When the sodium titanium sulfide Na2TiS3 (C2/m, #12) is calculated with DD-RSH-CAM, the calculated energy by which the lowest direct gap exceeds the band gap with the DD-RSH-CAM functional is 0.20 eV.

When the (001) surface of calcium carbide Ca2C3 (C2/m, #12) is calculated with r2SCAN+rVV10, the surface energy σ is 1.01 J/m^2.

We ran r2SCAN+rVV10 on Sr2ZnWO6 (P21/c) and found that its mass density is 6.99 g cm⁻³, its decomposition energy (negative if stable) is -19 meV per atom and its E_coh per atom is 5.88 eV/atom.

We ran DFT-r2SCAN on Sr2ThIr8PbGe6Si2 (P4/mmm, #123) and found that its V/N is 18.4 Å^3/atom.

We ran a learned potential (on structures that it relaxed and DFT didn't) on the iron vanadium oxide FeVO4 (P-43m, #215) (ion: H, by: interstitial, directions: 3) and found that its MLFF-predicted migration energy E_m for 3D diffusion of H_i is 0.14 eV.

When the lutetium tungsten oxide Lu2W3O12 (R-3c, #167) is calculated with DFT-r2SCAN, the V/N is 21.1 Å^3/atom.

When Na3C4H (Pmma) is calculated with r2SCAN+rVV10, the mass density is 1.52 g cm⁻³, the decomposition energy (negative if stable) is 109 meV per atom and the E_coh per atom is 4.54 eV/atom.

We ran DFT-r2SCAN on a (211)-oriented intermetallic MnSn2 surface (I4/mcm, #140) and found that its surface energy σ is 0.75 J/m^2.

We ran DFT-HSE06 on CuGa2O3(OH) (P21/m, #11) and found that its calculated direct band gap is 2.96 eV.

We ran vdW-DF3-opt2 on the bismuth selenide BiSe2 (C2/m, #12) and found that its sliding barrier ΔE_slide is 3.66 meV/Å^2 and its interlayer slip barrier (harder-to-shear interface if there are two) is 3.66 meV/Å^2.

We ran r2SCAN+U+rVV10 on a (3-2-12)-oriented Cu(NO3)2 surface (R-3, #148) (remark: may be polar) and found that its surface energy σ is 0.38 J/m^2.

When SrB2O3F2 (P21/c, #14) is calculated with DFT-r2SCAN, the decomposition energy (negative if stable) is 8 meV per atom.

We ran DFT-r2SCAN on the barium niobium oxide Ba7Nb2O12 (P2/c, #13) and found that its V/N is 18.1 Å^3/atom.

We ran DFT-HSE06 on 10H-SiC (P3m1, #156) and found that its magnetic moment is 0.00 μB per atom.

We ran DFT-r2SCAN on the niobium nitride NbN (P4/nmm, #129) and found that its ΔE_f is -1.16 eV/atom. When NbN (phase not stated) is measured, the formation enthalpy is -237.7 kJ/mol (298 K).

We ran DFT-r2SCAN on CsTiTa2S6 (P63/mcm) and found that its G-modulus is 17 GPa and its Young's modulus (Y) is 44 GPa.